Computed values

- monoclinic hafnia in P2$_{1}$/c, #14, technetium at the hafnium position, charge +1, spin 1, about C1 symmetry, nucleus: O with 1 Tc at 2.13 Å, 3 Hf at 2.19 to 2.27 Å and 2 O at 2.42 to 2.44 Å, 2.13 Å from the atom with the most spin: HSE06 isotropic ¹⁷O hyperfine coupling a 2.08 MHz, axial ¹⁷O hyperfine coupling b (A∥ = a + 2b) 3.43 MHz, quadrupole coupling eQVzz/h of ¹⁷O -4.33 MHz, field-gradient asymmetry η 0.17, net spin on the atom (in its Voronoi cell) -0.004 electrons, net s spin on the atom (in its PAW sphere) -0.001 electrons
- wurtzite ZnS doped with 50% Cd on the cation sites, stress-free, one quasi-random Zn24Cd24S48 cell: PBEsol (remark: not checked against measurements) electromechanical coupling kt² 1.0 %